Simulation summary

Formula & Space group & Case & Method & Remark & Result \\
\hline
18R-ZnS & - & -0.5% strain applied along the [0001] axis & PET-MAD-S 1.6 (machine-learned potential) & - & strain energy per atom 0.175 meV per atom; uniaxial stress σ (positive in tension) -0.586 GPa \\
Bi$_3$SbSe$_6$ & - & free-standing 2D crystal, in-plane uniaxial ε = +1%, ⊥ shortest lattice translation & MACE-MPA-0+D3(BJ) (machine-learned potential) & - & strain energy per atom 0.414 meV per atom; uniaxial membrane stress (negative in compression) 0.453 N/m \\
Sc$_2$Ge$_2$Te$_5$ & P$\bar{3}$m1 & +1% strain applied along the [1$\bar{1}$00] axis & LDA & doubtful: it includes the strain energy of another functional's geometry & strain energy per atom 3.070 meV per atom \\
Ba$_2$TiSnO$_6$ & Pmm2 & (010)-plane biaxial strain: +1%, cell clamped out of plane & PET-OMat-S (machine-learned potential) & - & strain energy per atom 2.367 meV per atom; mean in-plane normal stress in the tension-positive convention 2.621 GPa \\